First-principles data

crystal & system & functional & remark & result \\
\hline
InGaZnO$_{4}$ with an amorphous structure & O atom (bonded to 4 In; 2.43 Å from the defect) at an O vacancy (charge +2; the missing O was bonded to 3 In and 1 Zn; nearest metals In at 2.1 Å, Zn at 2.2 Å, In at 2.4 Å, In at 2.9 Å and Ga at 3.0 Å) & HSE06 on r2SCAN geometries & such values missed their lab check; a learned potential made the glass & quadrupole coupling C_Q of ¹⁷O -2.59 MHz \\
Q³ α-cristobalite SiO$_{2}$(101) surface (4.9 SiOH nm⁻²) & band of the antisymmetric deformation of CH3 bonded to In (4 modes per cell) at the reacting site after the step O-H* + InMe3 → O-InMe2* + CH4, cell covering 1.6 square nanometres & rev-vdW-DF2 & such values missed their lab check in r2SCAN+rVV10; the product may have lower forms & harmonic wavenumber (intensity-weighted mean) 1401 cm-1 \\